First-principles data

Cu1 Ni2 Ru1 (space group P-6m2, No. 187) | DFT-HSE06 | computed band gap: 0.00 eV
Mg1 P2 Pb1 (space group I-42d, No. 122) | GW (G₀W₀@HSE06) | computed band gap: 1.31 eV
Sc4SnBiN2 (space group P-6m2) | HSE12s | computed band gap: 0.00 eV
Nb2 O3(10-11) surface (space group R-3, No. 148), 12.5 Å film | DFT-HSE06 | computed band gap: 1.09 eV
Nb1 Pd4 Pt1(100) surface (space group Cmmm, No. 65), 7.8 Å film | rev-vdW-DF2 | computed band gap: 0.00 eV
Ge2 La1 Ni1(001) surface (space group Cmcm, No. 63), 8.4 Å film | DFT-HSE06 | computed band gap: 0.00 eV
TiTaMoIr, (110) film, about 9 Å thick, with Ni for the outermost Ir | DFT-HSE06 | computed band gap: 0.00 eV
SrCuP (space group P-6m2), (11-20) surface, 6.1 Å film | DFT-HSE06 | computed band gap: 0.89 eV
LaRhPdIn2 (space group P4/nmm) | OFR2 | computed band gap: 0.00 eV
Bi1 Cs2 F6(111) surface (space group Fm-3m, No. 225), 16.1 Å film | DFT-HSE06 | computed band gap: 0.00 eV
Au1 Cu2 Hf3 Zn3(10-10) surface (space group P-62m, No. 189), 12.0 Å film | DFT-PBEsol | computed band gap: 0.00 eV
Ag4 Cu1(100) surface (space group P4/nmm, No. 129), 7.1 Å film | HSE12 | computed band gap: 0.00 eV